Computed values

amorphous InGaZnO4 of low density (5.24 g/cm³), Zn atom (bonded to 4 O; 3.98 Å from the defect) at an O vacancy holding one H (charge +1; as H on metal; the missing O was bonded to 1 In, 1 Ga and 1 Zn; nearest metals Zn at 1.8 Å, In at 2.0 Å, Ga at 2.8 Å, Zn at 3.0 Å and Zn at 3.3 Å) by DFT (r2SCAN) (remark: such values missed their lab check; a learned potential made the glass; the structure isn't a minimum in HSE06) -> QCC C_Q for Zn-67 -13.8 MHz, quadrupole asymmetry parameter η 0.78